{"formula": "TiTcGe (titanium technetium germanide)", "sg": "P-62m, #189", "xc": "DFT-r2SCAN", "bulk modulus [GPa]": 204}
{"formula": "BaCa2Cl6 (barium calcium chloride)", "sg": "P-31m, #162", "xc": "DFT-r2SCAN", "bulk modulus [GPa]": 26}